Computed values

We ran LDA on As₂CsNa₂Rb₃ (P3m1, #156) (remark: doubtful: it includes the strain energy of another functional's geometry) and found that its alloy formation enthalpy from the P63/mmc parent compounds Rb₂NaAs and Cs₂NaAs is 0.100 meV/atom.